First-principles data

Calculations on GdZnSbO in P4/nmm with r2SCAN meta-GGA yield a net moment of 0.00 μB per atom.
With r2SCAN meta-GGA, we obtain for Ag2MgSnS4 in P-42m a net moment of 0.00 μB per atom.
Calculations on MgZnPo₂ in I4̄2d with r2SCAN meta-GGA yield a net moment of 0.00 μB per atom.
Calculations on W₃Mo₂Se₆Cl₆ in P31m with r²SCAN+rVV10 yield a net moment of 0.35 μB per atom.
Calculations on KSr2Ga6 in P6/mmm with r2SCAN meta-GGA yield a net moment of 0.00 μB per atom.
Calculations on ω-hafnium with r2SCAN meta-GGA yield a net moment of 0.00 μB per atom.
With r2SCAN meta-GGA, we obtain for K₂NaYF₆ in P2₁/c a net moment of 0.00 μB per atom.
Calculations on La₃Pd₄Zn₄ in Immm with DFT (PBE) yield a net moment of 0.00 μB per atom.
With r²SCAN+rVV10, we obtain for Ca₂NiO₂Br₂ in I4/mmm a net moment of 0.00 μB per atom.
With HSE06 hybrid DFT, we obtain for scandium aluminate perovskite a net moment of 0.00 μB per atom.
With r²SCAN+rVV10, we obtain for La₁₀Ru₄I₅ in Pm a net moment of 0.00 μB per atom.
With r2SCAN meta-GGA, we obtain for LiGaSi₂O₆ in Pma2 a net moment of 0.00 μB per atom.